Within DFT-LDA, Al_Si^{×} (site 1 of 2) in kyanite (Al2SiO5) (32-atom host supercell, chemical potentials taken from the elemental phases) (remark: doubtful: it includes the strain energy of another functional's geometry) is found to have a defect formation enthalpy ΔH_f of 2.58 eV.
K2NaCl3 (P-3m1) was studied in GGA-PBE, where its calculated largest E_g near the Fermi energy equals 4.994 eV and its calculated ε(lowest unoccupied) − ε(highest occupied) equals 4.994 eV.
Within GGA-PBE, Ti3MoSi8 (C222) is found to have a DOS within ~0.4 eV of E_F of 0.316 states/eV per atom.
The (11-20) face of GaAlNAs (P3m1) (5.3 Å thick film) was studied in GGA-PBE, where its specific surface energy equals 0.29 J/m².